First-principles data

formula  symmetry  theory  modulus of rigidity [GPa]  tensile modulus [GPa]
BaCo₂Ge₂  I4/mmm  PBEsol  43  108
CaAg₂Te₂  P3̄m1  r2SCAN  16  42
Y₂Pt  Pnma  r2SCAN  24  66
Cu₂CoSiO₅  P2₁  r2SCAN+U  43  117
Hf₄S  P2/c  r2SCAN  65  165
CaPd₃Si₂  C2/m  r2SCAN  52  137
Ho₅SiS₅  C2/m  r2SCAN  52  128
ZrVSi  P4/nmm  r2SCAN  78  201
B11 TiAu  P4/nmm  r2SCAN  69  180
RbLuMgS₃  Cmcm  r2SCAN  18  45
Bi₂In₄O₉  Pbam  r2SCAN  35  90
TiPt₈  I4/mmm  r2SCAN  91  245
Pb₆Te₅  C2/m  r2SCAN+rVV10  15  38
Zr4TaN4  I4/m  r2SCAN+rVV10  146  366
PbIr₂O₆  P3̄1m  r2SCAN  44  114
PrSeBr  P2₁/c  r2SCAN+rVV10  19  48